Relaxed structures from a DFT study of the reaction Nb-O + CH3OH → Nb-OCH3 + H-O of one molecule with one Nb-O bond in amorphous Nb2O5

They can include metastable forms, forms that only their symmetry keeps from distorting, and reference structures, such as a clean host or a free molecule. Many lattices were held, and may come from another functional. Learned potentials proposed many of the starting structures, and made any amorphous part.

A cell of the film with the gas or its products, at a minimum along the reaction's path (1 C, 4 H, 30 Nb and 76 O atoms), relaxed in r2SCAN+rVV10:
111
Lattice="11.3899 -0.5111 0.0413 -0.4884 11.5831 0.5263 0.0426 0.534 10.9137" pbc="T T T"
O 10.328 0.544 0.265
Nb 0.579 8.418 0.537
O 2.826 2.135 0.734
O 10.056 7.055 0.757
O 7.615 0.332 0.897
O 0.856 6.555 0.872
O 7.403 7.365 0.858
O 2.671 4.669 1.046
O -0.02 3.925 1.157
O 8.49 4.874 1.179
Nb 3.065 6.454 1.169
Nb 10.386 5.122 1.263
Nb 6.675 5.556 1.274
O 4.874 6.525 1.333
O 2.517 8.506 1.269
O 4.833 9.966 1.427
O 5.821 3.894 1.595
O 8.988 9.73 1.641
H 3.347 0.085 1.74
Nb 1.581 3.125 1.726
Nb 9.243 0.036 1.8
O 5.375 1.316 2.106
O 0.142 9.08 2.341
Nb 5.679 11.218 2.524
O 0.707 1.617 2.731
H 1.28 11.077 2.724
H 2.647 9.932 2.786
C 2.342 10.968 2.921
O 9.147 1.435 3.004
O 10.547 5.401 3.061
O 2.668 6.49 3.096
Nb 5.499 2.947 3.237
O 6.838 5.94 3.19
O 2.094 3.694 3.408
O 8.888 7.836 3.378
O 7.306 10.524 3.445
O 9.914 10.65 3.843
O 4.586 4.499 3.884
Nb 10.455 8.74 3.86
O 7.136 2.93 4.039
Nb 0.304 0.788 4.345
O 2.607 11.362 4.271
O 4.227 2.021 4.388
Nb 2.87 5.199 4.38
O 5.11 10.903 4.355
H 3.602 11.464 4.36
Nb 7.475 7.099 4.487
O 5.762 8.21 4.564
O 9.904 3.648 4.775
Nb 8.766 2.195 4.933
O 11.063 7.344 4.963
O 3.241 8.846 5.001
Nb 10.679 5.405 5.132
O 0.443 10.44 5.102
O 7.675 0.5 5.182
O 1.089 5.477 5.156
O 10.31 1.007 5.358
O 8.754 6.111 5.394
Nb 6.719 10.387 5.383
O 1.641 1.419 5.508
O 8.092 8.897 5.481
O 3.765 6.296 5.756
Nb 2.238 10.036 5.972
Nb 3.461 1.784 6.104
O 3.09 3.858 6.248
Nb 4.732 7.96 6.194
O 6.647 7.027 6.469
O 8.091 2.687 6.648
O 5.344 2.185 6.673
O 3.238 11.42 6.701
O 5.497 9.696 6.759
O 10.565 5.071 7.067
O 10.078 8.821 7.099
Nb 8.272 8.274 7.406
O 3.244 8.762 7.364
O 1.09 9.591 7.539
O 7.792 10.256 7.471
O 5.515 4.533 7.63
Nb 3.593 5.131 7.594
Nb 6.583 2.566 7.93
O 2.005 6.312 7.874
O 3.127 1.757 8.017
O 4.704 6.801 7.995
O 8.473 6.385 8.164
O 6.901 0.7 8.28
Nb 6.536 6.026 8.461
Nb 9.554 4.606 8.558
O 10.096 2.703 8.71
Nb 2.053 7.981 8.661
O 6.773 8.242 8.687
Nb 10.927 9.465 8.705
O 10.678 11.373 8.695
O 7.64 4.144 8.778
Nb 6.465 10.371 8.856
O 3.245 4.244 9.166
O 9.174 8.733 9.252
Nb 11.024 1.26 9.424
O 0.27 8.178 9.422
O 5.317 2.544 9.511
O 4.665 9.993 9.496
O 1.278 2.326 9.676
Nb 3.486 2.368 9.774
O 10.313 5.224 10.038
O 1.791 9.934 10.042
O 3.091 7.574 10.145
O 6.263 5.938 10.241
O 3.63 0.48 10.404
O 7.462 10.323 10.37
O 10.773 9.793 10.743
Nb 3.523 10.29 10.918
Nb 8.767 9.044 11.222

A cell of the film with the gas or its products, at a minimum along the reaction's path (1 C, 4 H, 30 Nb and 76 O atoms), relaxed in r2SCAN+rVV10:
111
Lattice="11.3899 -0.5111 0.0413 -0.4884 11.5831 0.5263 0.0426 0.534 10.9137" pbc="T T T"
O 10.252 0.541 0.219
Nb 0.535 8.448 0.552
O 10.02 7.064 0.745
O 2.986 2.208 0.779
O 7.364 7.341 0.839
O 7.548 0.261 0.893
O 0.828 6.582 0.858
O 2.622 4.715 0.97
O -0.042 3.937 1.108
O 8.464 4.868 1.18
Nb 10.363 5.128 1.239
Nb 3.034 6.492 1.168
Nb 6.641 5.523 1.276
O 4.846 6.512 1.298
O 2.466 8.533 1.303
O 4.787 9.913 1.454
O 5.784 3.872 1.638
O 8.928 9.717 1.625
Nb 1.582 3.152 1.657
Nb 9.184 0.017 1.754
H 3.389 0.174 1.758
O 5.385 1.281 2.106
O 0.084 9.088 2.357
H 1.314 11.029 2.458
O 0.735 1.603 2.611
Nb 5.622 11.154 2.584
O 9.07 1.454 2.945
H 2.742 10.052 2.901
C 2.321 11.056 2.877
O 10.536 5.394 3.038
O 2.68 6.472 3.094
O 6.77 5.935 3.185
Nb 5.455 2.889 3.26
O 2.033 3.736 3.336
O 8.832 7.816 3.352
O 7.293 10.5 3.458
H 3.433 0.78 3.835
O 9.927 10.681 3.775
O 4.543 4.432 3.945
Nb 10.373 8.754 3.858
O 7.082 2.869 4.068
Nb 0.432 0.754 4.245
O 2.266 11.56 4.222
O 4.092 1.913 4.301
Nb 2.846 5.185 4.392
O 5.101 10.873 4.403
Nb 7.441 7.078 4.482
O 5.735 8.222 4.551
Nb 8.805 2.141 4.841
O 9.852 3.655 4.752
O 10.994 7.337 4.948
O 3.212 8.926 4.952
Nb 10.653 5.411 5.102
O 1.06 5.458 5.139
O 0.364 10.386 5.128
O 7.719 0.471 5.184
O 10.387 1.003 5.187
O 8.706 6.064 5.364
Nb 6.714 10.373 5.386
O 1.629 1.472 5.533
O 8.104 8.877 5.472
O 3.716 6.325 5.749
Nb 2.218 10.081 5.943
Nb 3.426 1.807 6.199
Nb 4.717 7.969 6.172
O 3.055 3.879 6.262
O 6.615 7.029 6.451
O 5.328 2.26 6.551
O 8.091 2.637 6.619
O 3.23 11.455 6.675
O 5.483 9.676 6.784
O 10.554 5.095 7.042
O 10.08 8.824 7.119
O 3.201 8.763 7.303
Nb 8.267 8.28 7.411
O 7.769 10.243 7.473
O 5.502 4.551 7.613
Nb 3.574 5.157 7.606
O 1.103 9.665 7.559
Nb 6.595 2.598 7.821
O 1.992 6.338 7.913
O 3.115 1.76 8.049
O 4.683 6.818 7.992
O 8.461 6.392 8.141
O 6.808 0.703 8.207
Nb 9.556 4.614 8.532
Nb 6.525 6.043 8.46
O 10.176 2.738 8.696
O 7.647 4.139 8.726
Nb 2.041 8.028 8.655
O 6.766 8.211 8.692
Nb 10.918 9.499 8.713
O 10.713 11.42 8.709
Nb 6.409 10.392 8.83
O 3.244 4.236 9.156
O 9.156 8.754 9.249
Nb 11.075 1.293 9.444
O 0.26 8.217 9.413
O 5.352 2.567 9.495
O 4.623 9.982 9.49
O 1.319 2.336 9.836
Nb 3.562 2.389 9.847
O 10.283 5.259 10.017
O 3.088 7.679 10.149
O 1.741 9.998 10.082
O 6.249 5.888 10.237
O 7.407 10.323 10.342
O 3.674 0.492 10.412
O 10.724 9.811 10.748
Nb 3.498 10.28 10.928
Nb 8.709 9.033 11.199

A cell of the film with the gas or its products, at a minimum along the reaction's path (1 C, 4 H, 30 Nb and 76 O atoms), relaxed in r2SCAN+rVV10:
111
Lattice="11.3899 -0.5111 0.0413 -0.4884 11.5831 0.5263 0.0426 0.534 10.9137" pbc="T T T"
O 10.346 0.544 0.241
O 2.819 2.196 0.641
Nb 0.563 8.475 0.624
O 7.619 0.29 0.829
O 10.047 7.081 0.785
O 0.855 6.607 0.928
O 7.366 7.344 0.852
O 2.652 4.702 1.023
O -0.027 3.953 1.147
O 8.474 4.893 1.221
Nb 3.045 6.466 1.199
Nb 10.368 5.148 1.279
Nb 6.638 5.538 1.289
O 4.866 6.518 1.369
O 2.506 8.54 1.353
O 4.868 9.933 1.441
O 5.804 3.883 1.639
O 8.869 9.752 1.598
Nb 1.549 3.1 1.695
Nb 9.269 0.063 1.769
O 5.444 1.323 2.054
H 1.654 11.205 2.131
H 3.45 0.517 2.388
O 0.099 9.179 2.389
Nb 5.72 11.239 2.465
O 0.736 1.601 2.642
H 3.024 10.296 2.849
O 9.083 1.477 2.946
C 2.386 11.177 2.946
O 10.539 5.405 3.075
O 2.671 6.464 3.124
O 6.817 5.945 3.226
Nb 5.49 2.926 3.282
O 8.895 7.836 3.332
O 2.119 3.691 3.363
O 7.276 10.568 3.481
O 9.947 10.708 3.705
Nb 10.401 8.773 3.932
O 4.583 4.435 3.972
O 7.119 2.894 4.076
O 1.687 11.056 4.166
H 5.024 0.132 4.255
Nb 0.409 0.707 4.304
O 4.24 1.824 4.306
Nb 2.836 5.158 4.394
O 5.089 10.991 4.41
Nb 7.473 7.133 4.467
O 5.837 8.359 4.569
O 9.856 3.695 4.772
Nb 8.816 2.17 4.9
O -0.251 7.858 4.881
O 3.224 8.871 4.937
O 7.697 0.475 5.208
O 10.346 1.021 5.217
Nb 10.666 5.423 5.157
O 1.078 5.452 5.185
O 8.777 6.203 5.428
O 8.264 8.91 5.449
O 1.629 1.584 5.452
Nb 6.83 10.339 5.457
O -0.026 10.437 5.524
O 3.778 6.318 5.725
Nb 2.088 9.983 5.885
Nb 3.437 1.774 6.081
O 3.094 3.846 6.228
Nb 4.692 7.995 6.155
O 6.631 7.066 6.428
O 3.106 11.385 6.506
O 5.345 2.222 6.576
O 8.121 2.656 6.643
O 5.488 9.744 6.763
O 10.526 5.057 7.075
O 10.153 8.364 7.234
O 3.224 8.761 7.301
Nb 8.306 8.185 7.39
O 7.81 10.164 7.431
O 5.504 4.549 7.617
Nb 3.595 5.129 7.577
O 1.114 9.588 7.604
Nb 6.591 2.528 7.859
O 2.018 6.332 7.917
O 3.185 1.635 7.961
O 4.676 6.82 7.98
O 6.861 0.643 8.18
O 8.415 6.319 8.183
Nb 6.494 6.037 8.487
Nb 9.524 4.54 8.568
O 10.603 11.291 8.622
O 10.158 2.659 8.698
Nb 2.085 8.004 8.681
O 6.748 8.18 8.686
Nb 10.904 9.39 8.733
O 7.627 4.066 8.79
Nb 6.412 10.311 8.819
O 3.211 4.167 9.086
O 9.12 8.735 9.257
Nb 11.029 1.165 9.377
O 5.323 2.515 9.456
O 0.322 8.186 9.497
O 4.63 9.979 9.496
O 1.313 2.146 9.592
Nb 3.51 2.3 9.749
O 10.252 5.206 10.044
O 1.759 10.019 10.139
O 3.126 7.685 10.189
O 6.223 5.879 10.263
O 7.398 10.297 10.332
O 3.716 0.479 10.472
O 10.729 9.803 10.735
Nb 3.513 10.258 10.961
Nb 8.715 9.034 11.217

A cell of the film after the gas was taken out (30 Nb and 75 O atoms), relaxed in r2SCAN+rVV10:
105
Lattice="11.3899 -0.5111 0.0413 -0.4884 11.5831 0.5263 0.0426 0.534 10.9137" pbc="T T T"
O 10.25 0.529 0.242
Nb 0.59 8.457 0.546
O 2.83 2.19 0.678
O 10.074 7.087 0.774
O 7.546 0.328 0.949
O 0.874 6.594 0.888
O 7.419 7.375 0.868
O -0.009 3.954 1.135
O 2.694 4.715 1.056
O 8.511 4.894 1.19
Nb 3.087 6.498 1.222
Nb 10.409 5.149 1.268
Nb 6.695 5.561 1.288
O 2.512 8.538 1.332
O 4.901 6.543 1.393
O 4.778 9.947 1.541
O 5.827 3.905 1.599
Nb 1.606 3.157 1.68
O 8.998 9.726 1.672
Nb 9.168 0.026 1.787
O 5.311 1.315 2.091
O 0.184 9.202 2.309
Nb 5.591 11.211 2.64
O 0.743 1.602 2.65
O 9.177 1.434 2.997
O 10.57 5.444 3.066
O 2.664 6.5 3.135
Nb 5.463 2.932 3.212
O 6.917 5.911 3.218
O 2.063 3.714 3.393
O 8.937 7.85 3.397
O 7.284 10.527 3.483
Nb 10.503 8.765 3.836
O 4.574 4.492 3.898
O 9.901 10.635 3.94
O 7.092 2.855 4.015
Nb 0.298 0.836 4.262
O 4.121 2.001 4.296
Nb 2.855 5.179 4.393
O 5.096 10.911 4.446
Nb 7.495 7.122 4.494
O 5.779 8.176 4.554
O 9.8 3.76 4.76
Nb 8.777 2.215 4.905
O -0.229 7.914 4.906
O 0.692 10.543 4.937
O 3.31 8.841 4.97
Nb 10.68 5.453 5.144
O 7.737 0.503 5.208
O 1.072 5.47 5.183
O 10.365 1.133 5.329
O 1.639 1.451 5.429
Nb 6.719 10.406 5.423
O 8.825 6.273 5.5
O 8.057 8.901 5.498
O 3.736 6.281 5.784
Nb 3.443 1.788 6.031
Nb 2.24 9.923 5.981
O 3.082 3.831 6.242
Nb 4.752 7.93 6.194
O 6.63 6.984 6.466
O 3.181 11.399 6.464
O 5.338 2.16 6.594
O 8.076 2.699 6.626
O 5.488 9.658 6.792
O 10.564 5.073 7.076
O 10.074 8.853 7.068
Nb 8.28 8.239 7.396
O 3.236 8.691 7.359
O 1.096 9.563 7.546
O 7.785 10.233 7.479
O 5.5 4.496 7.631
Nb 3.586 5.111 7.601
Nb 6.567 2.543 7.875
O 2.005 6.289 7.945
O 3.134 1.646 7.976
O 4.705 6.762 8.017
O 6.887 0.673 8.228
O 8.463 6.362 8.184
Nb 6.534 5.991 8.472
Nb 9.55 4.59 8.56
O 10.099 2.69 8.705
Nb 2.062 7.964 8.713
O 6.78 8.221 8.681
Nb 10.914 9.458 8.69
O 10.643 11.358 8.654
O 7.626 4.117 8.768
Nb 6.459 10.347 8.863
O 3.217 4.177 9.136
O 9.181 8.699 9.242
Nb 10.991 1.221 9.415
O 0.276 8.181 9.435
O 5.296 2.479 9.46
O 4.67 10.021 9.566
O 1.259 2.247 9.66
Nb 3.471 2.296 9.723
O 10.301 5.228 10.037
O 1.809 9.927 10.066
O 3.125 7.599 10.19
O 6.277 5.933 10.259
O 7.489 10.333 10.365
O 3.58 0.478 10.523
O 10.762 9.818 10.72
Nb 3.519 10.304 10.999
Nb 8.775 9.059 11.223

A cell of the film with the gas or its products, at a minimum along the reaction's path (1 C, 4 H, 30 Nb and 76 O atoms), relaxed in r2SCAN+rVV10:
111
Lattice="11.3899 -0.5111 0.0413 -0.4884 11.5831 0.5263 0.0426 0.534 10.9137" pbc="T T T"
O 10.064 0.457 0.269
H 8.864 2.484 0.361
H 7.112 2.25 0.654
O 3.203 2.255 0.832
O 10.051 7.118 0.795
O 7.422 7.365 0.803
Nb 0.55 8.524 0.753
O 2.571 4.713 0.859
O 0.854 6.624 0.934
O 7.421 -0.03 0.959
O -0.055 3.964 1.077
Nb 10.369 5.143 1.191
Nb 6.583 5.516 1.236
Nb 3.006 6.465 1.164
O 4.862 6.473 1.177
O 8.499 4.928 1.279
O 2.512 8.534 1.403
O 4.958 9.766 1.361
Nb 1.617 3.078 1.509
O 5.833 3.868 1.679
O 9.026 9.603 1.836
Nb 9.005 -0.144 1.87
O 5.619 1.251 2.224
O 0.138 9.123 2.507
O 0.732 1.596 2.558
Nb 5.341 11.008 2.781
O 9.032 1.325 3.013
O 10.604 5.403 3.046
O 2.774 6.399 3.087
O 3.315 10.808 3.079
O 2.085 3.703 3.2
O 6.662 5.953 3.152
O 8.736 7.643 3.305
Nb 5.516 2.854 3.367
O 7.122 10.395 3.58
Nb 10.168 8.67 3.835
O 4.595 4.411 3.969
O 9.89 10.57 4.041
Nb 0.416 0.838 4.226
O 7.142 2.907 4.195
O 4.21 1.902 4.382
Nb 2.849 5.062 4.369
Nb 7.43 6.879 4.528
O 5.849 8.28 4.612
O 9.962 3.537 4.828
O 1.025 10.82 4.84
O 5.018 10.792 4.75
Nb 8.827 2.052 4.947
Nb 2.938 10.513 4.888
Nb 10.667 5.349 4.987
O 10.83 7.399 5.022
O 7.674 0.378 5.147
O 1.086 5.444 5.087
O 10.355 0.92 5.329
O 8.696 5.774 5.253
O 1.645 1.697 5.368
O 3.197 8.768 5.422
O 8.246 8.687 5.574
Nb 6.786 10.227 5.56
O 3.759 6.241 5.711
Nb 4.786 7.805 6.122
Nb 3.405 1.769 6.202
O 3.059 3.892 6.279
O 6.483 6.647 6.29
O 3.126 11.495 6.539
O 5.313 2.295 6.702
O 8.137 2.389 6.721
O 5.454 9.526 6.927
O 10.712 5.175 7.022
O 10.425 9.285 7.207
O 7.775 10.246 7.436
Nb 8.701 8.467 7.528
Nb 3.567 5.16 7.616
O 5.431 4.64 7.772
O 2.077 6.485 7.802
O 1.527 9.644 7.812
Nb 6.631 2.582 7.908
O 8.652 6.567 7.945
O 4.681 6.991 7.966
O 6.601 0.535 8.134
O 2.997 1.732 8.083
O 7.741 4.348 8.297
Nb 6.643 6.165 8.341
O 0.09 0.533 8.372
Nb 9.683 4.705 8.44
O 6.973 8.179 8.591
O 10.355 2.885 8.784
Nb 1.952 8.064 8.756
Nb -0.1 10.214 8.848
Nb 6.304 10.297 8.813
O 3.116 4.201 9.123
O 9.403 8.935 9.3
O 5.306 2.619 9.496
O 0.269 8.183 9.5
O 4.55 9.864 9.507
Nb 11.086 1.415 9.669
O 7.856 2.063 9.744
Nb 3.545 2.374 9.86
O 10.221 5.388 10.011
H 7.599 1.212 10.167
O 6.489 5.898 10.154
O 3.087 7.734 10.205
O 1.676 10.058 10.244
O 1.255 2.487 10.347
O 7.436 10.285 10.288
H 7.695 4 10.412
O 3.756 0.484 10.453
C 7.911 3.027 10.829
O 10.79 9.896 10.899
Nb 3.548 10.261 11.047
Nb 8.733 9.082 11.226

A cell of the film after the reaction (1 C, 4 H, 30 Nb and 76 O atoms), relaxed in r2SCAN+rVV10:
111
Lattice="11.3899 -0.5111 0.0413 -0.4884 11.5831 0.5263 0.0426 0.534 10.9137" pbc="T T T"
O 10.001 0.48 0.238
H 7.455 2.111 0.631
O 10.091 7.118 0.798
O 7.471 7.362 0.788
Nb 0.588 8.524 0.762
O 2.992 2.142 0.857
O 2.62 4.681 0.948
O 0.901 6.619 0.943
O 7.357 -0.021 1.008
O -0.048 3.949 1.096
Nb 10.386 5.145 1.175
Nb 6.609 5.569 1.205
Nb 3.015 6.435 1.186
O 4.89 6.473 1.197
O 8.54 4.923 1.259
O 2.527 8.531 1.41
O 4.956 9.719 1.422
Nb 1.569 3.059 1.646
O 5.885 3.858 1.597
Nb 8.962 -0.134 1.835
O 9.04 9.623 1.829
O 5.533 1.23 2.231
O 0.16 9.148 2.5
O 0.678 1.58 2.639
Nb 5.306 10.978 2.822
O 9.014 1.337 3
O 10.648 5.407 3.042
O 6.718 5.925 3.136
O 2.811 6.428 3.122
O 3.278 10.758 3.136
Nb 5.553 2.898 3.253
O 2.078 3.686 3.304
O 8.755 7.655 3.301
O 7.111 10.376 3.593
Nb 10.184 8.701 3.823
O 4.597 4.409 3.902
O 7.145 2.941 4.112
O 9.851 10.563 4.066
Nb 0.417 0.813 4.319
O 4.226 1.955 4.398
Nb 2.881 5.094 4.4
Nb 7.464 6.868 4.518
O 5.855 8.231 4.608
O 9.969 3.545 4.824
O 5.003 10.737 4.778
Nb 8.84 2.066 4.883
Nb 2.883 10.432 4.933
O 0.976 10.736 4.869
Nb 10.7 5.384 4.962
O 10.846 7.407 5.01
O 7.645 0.404 5.141
O 1.12 5.465 5.094
O 8.733 5.774 5.254
O 10.311 0.919 5.361
O 1.648 1.648 5.395
O 3.201 8.688 5.479
O 8.251 8.682 5.567
Nb 6.797 10.247 5.56
O 3.821 6.183 5.766
Nb 3.555 1.766 6.142
Nb 4.834 7.8 6.138
O 3.111 3.858 6.31
O 6.526 6.615 6.289
O 3.127 11.459 6.516
O 8.044 2.457 6.639
O 5.232 2.175 6.893
O 5.488 9.49 6.947
O 10.795 5.222 7.005
O 10.496 9.285 7.189
O 7.814 10.253 7.423
Nb 8.764 8.501 7.494
Nb 3.665 5.113 7.632
O 5.525 4.548 7.811
O 1.585 9.585 7.816
O 2.146 6.398 7.867
O 8.752 6.615 7.932
Nb 6.757 2.661 7.983
O 4.75 6.928 7.982
O 6.652 0.508 8.096
O 2.867 1.631 8.132
O 7.837 4.445 8.258
Nb 6.729 6.196 8.328
O 11.383 -0.021 8.362
Nb 9.773 4.763 8.42
O 7.04 8.171 8.582
O 10.354 2.899 8.681
Nb 1.991 8.01 8.77
Nb 6.349 10.321 8.824
Nb -0.049 10.195 8.851
O 3.187 4.13 9.148
O 9.463 8.941 9.289
O 7.815 2.183 9.546
O 0.31 8.172 9.515
O 4.602 9.863 9.546
Nb 10.959 1.382 9.579
O 5.268 2.548 9.664
Nb 3.27 2.286 9.803
O 10.332 5.395 10.011
O 6.524 5.921 10.141
O 1.181 2.389 10.188
O 3.124 7.722 10.226
O 1.71 10.073 10.247
O 7.503 10.289 10.297
H 5.739 2.081 10.377
O 3.817 0.485 10.499
H 7.514 4.03 10.453
C 7.966 3.064 10.653
H 9.029 3.21 10.871
O 10.826 9.9 10.902
Nb 3.577 10.253 11.062
Nb 8.781 9.104 11.206

A cell of the film with the gas or its products, at a minimum along the reaction's path (1 C, 4 H, 30 Nb and 76 O atoms), relaxed in r2SCAN+rVV10:
111
Lattice="11.7496 0.6329 -0.6674 0.645 11.8443 -0.1247 -0.666 -0.1258 11.2873" pbc="T T T"
O 1.822 1.02 0.199
Nb 10.331 3.791 0.162
O 3.151 9.48 0.207
Nb 5.291 5.533 0.349
Nb 6.493 12.069 0.349
O 4.574 1.606 0.51
Nb 11.447 10.729 0.473
O 11.745 6.746 0.588
O 11.175 2.124 0.702
O 8.944 4.938 0.803
O 8.057 10.635 0.922
O 3.84 4.29 0.968
Nb 8.522 8.762 1.218
O 10.507 9.241 1.219
O 4.358 6.872 1.258
Nb 3.003 8.191 1.435
O 6.539 4.862 1.464
O 5.511 10.971 1.627
O 7.232 7.52 1.651
Nb 3.628 2.655 1.795
O 1.267 10.852 1.922
O 11.073 4.233 1.999
O 10.391 11.862 2.008
Nb 1.036 0.872 2.075
O 6.886 1.071 2.086
O 1.794 2.92 2.126
Nb 8.129 5.818 2.337
O 9.58 7.208 2.288
Nb 11.629 7.567 2.368
O 1.362 8.015 2.417
Nb 8.702 11.675 2.601
O 2.995 0.682 2.654
O 3.93 9.098 2.831
O 8.337 9.781 3.245
Nb 4.468 10.856 3.19
O 4.686 2.873 3.304
O 8.929 4.866 3.734
O 0.609 1.501 3.838
O 6.726 6.186 3.751
O 0.631 5.521 3.866
Nb 0.604 3.425 3.972
O 11.411 8.643 4.015
O 5.939 10.735 4.271
O 8.563 12.054 4.53
O 2.927 10.802 4.587
O 2.491 3.699 4.693
O 11.259 4.044 4.862
Nb 7.597 9.966 5.102
Nb 4.21 3.138 5.171
Nb 9.485 4.272 5.539
O 5.286 4.67 5.508
Nb 6.22 6.334 5.501
O 7.025 8.323 5.454
O 3.519 1.302 5.55
O 4.595 7.297 5.684
O 5.946 2.09 5.766
O 8.666 2.653 5.763
Nb 11.161 9.216 5.782
O 9.462 9.877 5.842
O 8.115 5.785 6.127
O 0.513 10.149 6.217
Nb 7.433 1.164 6.254
O 10.547 7.375 6.259
Nb 2.39 10.476 6.284
O 7.071 11.211 6.524
O 2.84 8.712 6.679
O 3.659 3.172 7.202
O 10.076 4.782 7.233
O 4.176 10.976 7.179
O 1.423 0.405 7.373
Nb 3.21 1.174 7.388
Nb 9.404 6.65 7.522
Nb 4.082 7.472 7.57
H 6.115 4.069 7.694
O 5.872 6.484 7.655
O 8.575 0.701 7.759
O 3.197 5.777 7.779
O 8.186 8.04 7.864
H 7.847 3.888 8.146
O 0.346 8.418 8.239
O 6.74 2.181 8.275
O 5.512 8.826 8.325
O 4.766 0.882 8.431
H 5.77 1.802 8.422
C 6.824 3.617 8.385
Nb 5.903 10.714 8.397
O 11.04 1.836 8.722
Nb 2.899 4.159 8.769
O 2.24 2.165 8.97
O 10.66 7.031 9.006
O 7.601 10.979 8.987
O 8.193 5.88 9.147
Nb 6.968 7.193 9.202
O 3.026 8.027 9.15
O 1.662 10.628 9.268
H 6.611 3.901 9.413
Nb 0.919 0.739 9.613
Nb 8.053 0.867 9.598
O 1.372 4.69 9.687
Nb 1.42 8.818 9.717
O 4.237 4.278 9.973
O 8.655 2.574 10.245
O 5.212 10.886 10.171
O 10.91 4.474 10.384
O 5.574 6.502 10.393
O 9.835 11.691 10.556
O 6.503 1.012 10.713
O 7.723 8.274 10.692
Nb 0.05 5.631 10.845
O -0.139 9.149 11.031
O 1.352 7.042 11.098

A cell of the film with the gas or its products, at a minimum along the reaction's path (1 C, 4 H, 30 Nb and 76 O atoms), relaxed in r2SCAN+rVV10:
111
Lattice="11.7496 0.6329 -0.6674 0.645 11.8443 -0.1247 -0.666 -0.1258 11.2873" pbc="T T T"
Nb 10.319 3.798 0.126
O 1.845 0.941 0.176
O 3.14 9.507 0.184
Nb 5.302 5.558 0.352
Nb 11.423 10.769 0.437
Nb 6.444 11.963 0.425
O 4.585 1.589 0.533
O 11.727 6.763 0.58
O 11.188 2.129 0.677
O 8.956 4.965 0.8
O 8.061 10.651 0.876
O 3.868 4.307 0.996
O 4.364 6.91 1.245
Nb 8.54 8.774 1.209
O 10.52 9.259 1.191
Nb 3.004 8.219 1.417
O 6.55 4.887 1.468
O 7.25 7.534 1.641
O 5.478 10.991 1.642
Nb 3.664 2.659 1.794
O 6.961 1.093 1.943
O 1.259 10.852 1.906
Nb 1.037 0.871 2.026
O 11.086 4.229 1.975
O 1.81 2.895 2.064
O 10.418 11.846 2.055
Nb 8.147 5.829 2.336
O 9.591 7.234 2.301
Nb 11.641 7.575 2.365
O 1.384 8.004 2.411
Nb 8.719 11.705 2.606
O 3.007 0.679 2.675
O 3.905 9.156 2.825
O 8.321 9.809 3.201
O 4.745 2.841 3.298
Nb 4.382 10.891 3.311
O 8.939 4.859 3.725
O 0.628 1.497 3.81
O 6.742 6.202 3.755
Nb 0.616 3.408 3.932
O 0.632 5.525 3.851
O 11.453 8.663 4.019
O 5.926 10.755 4.263
O 8.528 12.069 4.501
O 2.522 3.692 4.599
O 2.908 10.821 4.654
O 11.287 4.047 4.837
Nb 4.217 3.137 5.142
Nb 7.609 9.986 5.087
O 7.036 8.341 5.436
Nb 9.515 4.245 5.516
O 5.281 4.68 5.496
Nb 6.227 6.331 5.502
O 3.603 1.296 5.554
O 8.761 2.593 5.711
O 4.607 7.317 5.702
O 5.999 2.122 5.763
Nb 11.165 9.201 5.782
O 9.466 9.867 5.802
O 8.115 5.759 6.121
O 10.539 7.368 6.244
Nb 7.456 1.204 6.308
O 0.514 10.161 6.282
Nb 2.375 10.499 6.377
O 7.087 11.2 6.531
O 2.861 8.743 6.723
O 3.548 3.214 7.142
O 10.095 4.765 7.211
O 4.21 10.989 7.192
O 1.474 0.453 7.399
Nb 3.29 1.212 7.416
Nb 9.405 6.619 7.506
Nb 4.106 7.472 7.588
O 8.71 0.482 7.741
O 5.883 6.479 7.666
H 7.234 4.23 7.807
O 3.203 5.793 7.779
H 5.608 3.528 7.9
O 8.191 8.018 7.851
O 7.179 2.212 8.08
O 0.36 8.376 8.231
C 6.614 3.49 8.31
O 5.539 8.845 8.337
O 4.843 0.922 8.395
Nb 5.917 10.733 8.366
O 11.08 1.835 8.71
Nb 2.88 4.177 8.774
O 2.306 2.167 9.023
O 10.646 7.039 8.997
O 7.598 11.036 9.042
O 8.204 5.848 9.137
Nb 6.996 7.179 9.202
O 3.046 8.017 9.171
O 1.696 10.605 9.173
Nb 8.086 0.875 9.45
H 6.613 3.693 9.382
Nb 0.957 0.721 9.584
O 1.355 4.716 9.669
Nb 1.429 8.81 9.701
H 5.67 1.481 9.808
O 4.215 4.316 9.982
O 5.197 10.936 10.144
O 8.676 2.582 10.249
O 11.6 9.855 10.314
O 10.911 4.489 10.358
O 5.589 6.515 10.395
O 6.337 1.27 10.507
O 9.754 11.75 10.598
O 7.75 8.269 10.683
Nb 0.03 5.645 10.842
O 1.332 7.07 11.096
